Calculated properties

Compound	Symmetry	Case	Functional	Result
CGe2Si7	R3m	-	DFT-PBEsol	lowest zone-centre optic mode frequency (negative when imaginary) 62.94 1/cm
ordered SrZn0.75Hg0.25As	#1	-	DFT-PBEsol	lowest zone-centre optic mode frequency (negative when imaginary) 41.62 1/cm
HfO2	#12	-	DFT-PBEsol	lowest zone-centre optic mode frequency (negative when imaginary) 121.5 1/cm
ordered Zn0.5Cd0.25Hg0.25S0.75Se0.25	#38	-	DFT-PBEsol	lowest zone-centre optic mode frequency (negative when imaginary) 29.85 1/cm
Cd4STe3	Amm2	-	DFT-HSE06	lowest zone-centre optic mode frequency (negative when imaginary) 30.22 1/cm
ordered Ge0.875Si0.125	#8	-	SevenNet-0 (machine-learned potential)	lowest zone-centre optic mode frequency (negative when imaginary) 59.88 1/cm
YCuS2	#156	-	DFT-r2SCAN	lowest zone-centre optic mode frequency (negative when imaginary) 84.54 1/cm
Cs2SrMg2S4	C2/m	-0.8% biaxial strain in the (001) plane	DFT-r2SCAN	lowest zone-centre optic mode frequency (negative when imaginary) 39.82 1/cm
K2YO6I	Fm-3m	+3% biaxial strain in the (001) plane, other dimensions held	DFT-PBEsol	lowest zone-centre optic mode frequency (negative when imaginary) 107.5 1/cm
AgScTe2	#115	-	DFT-PBEsol	lowest zone-centre optic mode frequency (negative when imaginary) 21.56 1/cm
BaPdZn2	R-3m	on the lattice of BaCuZn2	DFT-PBEsol	lowest zone-centre optic mode frequency (negative when imaginary) 54.11 1/cm
Cd7Se5Te2	R3m	-	DFT-r2SCAN	lowest zone-centre optic mode frequency (negative when imaginary) 17.21 1/cm; lattice thermal conductivity at 300 K, averaged over x, y and z 4.332 W m-1 K-1; basal-plane (⊥ c) lattice thermal conductivity at T = 300 K 4.406 W m-1 K-1; direction-averaged lattice contribution to the thermal conductivity at 300 K with every element isotopically pure 4.391 W m-1 K-1
C49 TiSi2	#63	+1% (100) biaxial strain	DFT-PBEsol	lowest zone-centre optic mode frequency (negative when imaginary) 196.8 1/cm
WPtAg	#129	-1.2% (001) biaxial strain	DFT-HSE06	lowest zone-centre optic mode frequency (negative when imaginary) 43.55 1/cm
V3Fe	#223	-2.25% (001) biaxial strain	PET-OMat-S (machine-learned potential)	lowest zone-centre optic mode frequency (negative when imaginary) 184.0 1/cm
NbAu4	I4/m	-	DFT-HSE06	lowest zone-centre optic mode frequency (negative when imaginary) 81.97 1/cm